{"compound": "amorphous phase of InGaZnO4 (3 K/ps quench)", "system": "Zn atom (bonded to 4 O at 1.93 to 2.00 Å), undefected host, quenched structure no. 4", "method": "HSE06 on r2SCAN geometries", "remark": "such values missed their lab check; a learned potential made the glass", "nuclear quadrupole coupling constant C_Q of ⁶⁷Zn [MHz]": -21.6}